Calculated properties

When HfTiIr2Si4 (space group Pm) (at 4.5 GPa) is calculated with PBE, the DOS near EF (about ±0.2 eV) is 0.538 states/eV per atom.